Calculations on CeN3Th (C2/m) with r2SCAN yield an energy of formation of -1.6 eV/atom.
Calculations on CeFeO3 (Pnma) with PBE yield a largest atomic moment of 3.26 μB, a magnetisation of 0.00 T and a lead of parallel spins over the best other order of -148 meV per magnetic atom.
With r2SCAN, we obtain for Mn2Fe2Ge (I4/mmm) a net moment of 0.0 μB/atom.
Calculations on CsSnF3 (cesium trifluorostannate) (Cmcm) with HSE06 yield a calculated band gap of 3.4 eV.
Calculations on GePdU (Pnma) with r2SCAN yield an energy of formation of -0.7 eV/atom.
With PBE, we obtain for Pt13Sn3 (Im-3m) a bulk modulus of 209 GPa.
With r2SCAN, we obtain for BiCuS3Sr (Pmmn) a net moment of 0.0 μB/atom.
With r2SCAN, we obtain for Li3AgF6 (R-3) a calculated least direct gap of 1.47 eV.
With r2SCAN+rVV10, we obtain for Li3AcI6 (C2) a volume of 36 Å³/atom.
With r2SCAN, we obtain for Cs6Tl2Pb7 (P1) an energy of formation of -0.3 eV/atom.
Calculations on chalcopyrite zinc silicon nitride with PBE yield a volume of 10 Å³/atom.
Calculations on P2PbRh2 (I4/mmm) with r2SCAN yield a density of 8.51 g/cm³, a cohesive energy of 4.55 eV/atom and a states at Fermi level of 0.45 per eV per atom.